Computed values

amorphous InGaZnO4 (cooled at 3 K/ps), O atom (bonded to 2 In and 1 Zn at 1.94 to 2.08 Å), defect-free, quenched sample 2 by LAK on r²SCAN geometries (remark: such values missed their lab check; a learned potential made the glass) → ¹⁷O NMR quadrupolar coupling parameter C_Q 4.69 MHz